DFT results

[r2SCAN] tetragonal VInSn4 (P4/mcc): vanadium 3d density of states at the Fermi energy per eV per vanadium atom = 0.75, indium 5s density of states at the Fermi energy per eV per indium atom = 0.11, indium 5p density of states at the Fermi energy per eV per indium atom = 0.14, tin 5s density of states at the Fermi energy per eV per tin atom = 0.069, tin 5p density of states at the Fermi energy per eV per tin atom = 0.30
[r²SCAN+rVV10] orthorhombic CsTl2Br4 (Cmcm): thallium 6s density of states at the Fermi energy per eV per thallium atom = 0.65, thallium 6p density of states at the Fermi energy per eV per thallium atom = 0.040, bromine 4p density of states at the Fermi energy per eV per bromine atom = 0.53
[r²SCAN+rVV10] Ba5Se4Br (Immm): barium 5d density of states at the Fermi energy per eV per barium atom = 0.47, selenium 4p density of states at the Fermi energy per eV per selenium atom = 0.027, bromine 4p density of states at the Fermi energy per eV per bromine atom = 0.015
[r2SCAN] monoclinic La2AuP2O (C2/m): lanthanum 5d density of states at the Fermi energy per eV per lanthanum atom = 0.042, lanthanum 4f density of states at the Fermi energy per eV per lanthanum atom = 0.008, gold 5d density of states at the Fermi energy per eV per gold atom = 0.012, phosphorus 3p density of states at the Fermi energy per eV per phosphorus atom = 0.022, oxygen 2p density of states at the Fermi energy per eV per oxygen atom = 0.002
[r2SCAN] BaRuGa3 (Pm-3m): barium 5d density of states at the Fermi energy per eV per barium atom = 1.09, ruthenium 4d density of states at the Fermi energy per eV per ruthenium atom = 0.84, gallium 4s density of states at the Fermi energy per eV per gallium atom = 0.004, gallium 4p density of states at the Fermi energy per eV per gallium atom = 0.26
[r2SCAN] Zr6Co16Al7 (Fm-3m): zirconium 4d density of states at the Fermi energy per eV per zirconium atom = 0.57, cobalt 3d density of states at the Fermi energy per eV per cobalt atom = 0.80, aluminum 3p density of states at the Fermi energy per eV per aluminum atom = 0.31
[r2SCAN] orthorhombic Ca3Ni4Ge4 (Immm): calcium 3d density of states at the Fermi energy per eV per calcium atom = 0.31, nickel 3d density of states at the Fermi energy per eV per nickel atom = 0.62, germanium 4s density of states at the Fermi energy per eV per germanium atom = 0.027, germanium 4p density of states at the Fermi energy per eV per germanium atom = 0.50
[r2SCAN] Ba2AuSn (P21/m): barium 5d density of states at the Fermi energy per eV per barium atom = 0.58, gold 5d density of states at the Fermi energy per eV per gold atom = 0.066, tin 5s density of states at the Fermi energy per eV per tin atom = 0.025, tin 5p density of states at the Fermi energy per eV per tin atom = 0.72
[r2SCAN] Ti2Pd (Cmcm): titanium 3d density of states at the Fermi energy per eV per titanium atom = 0.97, palladium 4d density of states at the Fermi energy per eV per palladium atom = 0.18
[r2SCAN] hexagonal Pr5Zr3Ni16As12 (P-62m): praseodymium 5d density of states at the Fermi energy per eV per praseodymium atom = 0.27, zirconium 4d density of states at the Fermi energy per eV per zirconium atom = 0.66, nickel 3d density of states at the Fermi energy per eV per nickel atom = 0.66, arsenic 4s density of states at the Fermi energy per eV per arsenic atom = 0.011, arsenic 4p density of states at the Fermi energy per eV per arsenic atom = 0.28
[r2SCAN] monoclinic CaY2ZrAs4 (P2/m): calcium 3d density of states at the Fermi energy per eV per calcium atom = 0.047, yttrium 4d density of states at the Fermi energy per eV per yttrium atom = 0.11, zirconium 4d density of states at the Fermi energy per eV per zirconium atom = 0.23, arsenic 4s density of states at the Fermi energy per eV per arsenic atom = 0.001, arsenic 4p density of states at the Fermi energy per eV per arsenic atom = 0.11
[r2SCAN] TaRu3 (R-3m): tantalum 5d density of states at the Fermi energy per eV per tantalum atom = 0.55, ruthenium 4d density of states at the Fermi energy per eV per ruthenium atom = 1.13
[r²SCAN+rVV10] tetragonal Ba4AuZn (P4/mmm): barium 5d density of states at the Fermi energy per eV per barium atom = 1.00, gold 5d density of states at the Fermi energy per eV per gold atom = 0.068, zinc 3d density of states at the Fermi energy per eV per zinc atom = 0.008
[r2SCAN] monoclinic V6Mn2Al (C2/m): vanadium 3d density of states at the Fermi energy per eV per vanadium atom = 0.94, manganese 3d density of states at the Fermi energy per eV per manganese atom = 0.57, aluminum 3p density of states at the Fermi energy per eV per aluminum atom = 0.25
[r2SCAN] cubic NbMnRu2 (Fm-3m): niobium 4d density of states at the Fermi energy per eV per niobium atom = 0.69, manganese 3d density of states at the Fermi energy per eV per manganese atom = 0.37, ruthenium 4d density of states at the Fermi energy per eV per ruthenium atom = 0.75
[r2SCAN] trigonal Zr10Ga6C (P-31m): zirconium 4d density of states at the Fermi energy per eV per zirconium atom = 1.04, gallium 4s density of states at the Fermi energy per eV per gallium atom = 0.016, gallium 4p density of states at the Fermi energy per eV per gallium atom = 0.26, carbon 2p density of states at the Fermi energy per eV per carbon atom = 0.16